DFT results

Compound; Symmetry; Case; Functional; Remark; ΔH_f [eV per atom]; experiment
ordered Ta0.5Nb0.5P; Pc, no. 7; -; RPBE; doubtful: it includes the strain energy of another functional's geometry; -1.0; -
MgZnSiGeO6; R3; -; PBE; -; -2.1; -
Hf2NbC3; Immm, no. 71; -; PBEsol; -; -0.9; -
Li4AgCuBi2; R3m, no. 160; -; vdW-DF-cx; -; -0.3; -
ordered PtS0.5SeTe0.5; P3m1, no. 156; -; vdW-DF-cx; doubtful: it includes the strain energy of another functional's geometry; -0.4; -
YRu2Si2; I4/mmm, no. 139; -; r²SCAN+rVV10; doubtful: it includes the strain energy of another functional's geometry; -1.0; -
monoclinic In2Ge2O7; -; -; revPBE; doubtful: it includes the strain energy of another functional's geometry; -1.4; -
Sb2Se3; Pnma; -; PBE+D3(BJ); -; -0.3; formation enthalpy = -0.2645 eV/atom (orthorhombic, 298 K)
Sn2SiGe3; Imm2, no. 44; -; PBE+rVV10L; doubtful: it includes the strain energy of another functional's geometry; 0.1; -
Al6PSb3As2; Pm, no. 6; -; PET-OMat-S (machine-learned potential); -; -0.3; -
LiC12; P6/mmm; sheet, 1 layer; PET-OMat-S (machine-learned potential); doubtful: it includes the strain energy of another functional's geometry; -0.1; -
ordered YTa0.5Nb0.5O4; P-1, no. 2; -; SCAN; doubtful: it includes the strain energy of another functional's geometry; -3.5; -
ordered Mg0.25Cd0.5Zn0.25O; Amm2, no. 38; -; PBE; -; -1.5; -
ordered PbSe0.8Te0.2; C2/m, no. 12; -; PBE; doubtful: it includes the strain energy of another functional's geometry; -0.5; -
Ge3C; R3m, no. 160; -; PET-OMAD-S (machine-learned potential); -; 0.5; -
ordered Ta0.5Nb0.5N; Cmc2_1, no. 36; -; PBEsol; -; -1.3; -
NbMoS4; Cm, no. 8; ultrathin sheet, 1 layer thick; r2SCAN; doubtful: it includes the strain energy of another functional's geometry; -1.1; -
GeCSi3; Cm; -; PBE; -; 0.2; -
Zr2Hf4C5N; C2; -; PBEsol; doubtful: it includes the strain energy of another functional's geometry; -1.2; -
SiSe2; I-42d, no. 122; -; PET-OMat-S (machine-learned potential); -; -0.4; SiSe2 (phase not stated): formation enthalpy = -177.6 kJ/mol (single crystal, 298.15 K, fluorine combustion calorimetry)
AlGaB3N2P3; Cm, no. 8; -; PBEsol; -; -0.4; -
FeSe; P4/nmm, no. 129; ultrathin sheet, 1 layer thick; LDA; doubtful: it includes the strain energy of another functional's geometry; -0.1; -
Si2GeN4; P2_1/m, no. 11; -; LDA; doubtful: it includes the strain energy of another functional's geometry; -1.2; -
In6P4SbAs; C2, no. 5; -; PBEsol; doubtful: it includes the strain energy of another functional's geometry; -0.2; -
Hf2ZrS5Se; Cm, no. 8; -; PBE+D3(BJ); -; -1.6; -
Cd3STe2; Cm, no. 8; -; LDA; doubtful: it includes the strain energy of another functional's geometry; -0.4; -
BaSe2; C2/c; -; PBE+D3; -; -1.4; -
ordered ZnSn0.5Ge0.5O3; R3, no. 146; -; SevenNet-0 (machine-learned potential); -; -1.6; -
Bi4TeS3Se2; P2/m; -; optB88-vdW; -; -0.4; -
zinc blende InSb; -; -; PET-MAD-S 1.6 (machine-learned potential); -; -0.2; formation enthalpy = -30.5 kJ/mol, or -0.158 eV/atom (cubic, 298 K)
YV6Sn6; P6/mmm, no. 191; -; r2SCAN; -; -0.3; -
chalcopyrite CuGaS2; I-42d; -; PET-OMat-S (machine-learned potential); -; -0.6; -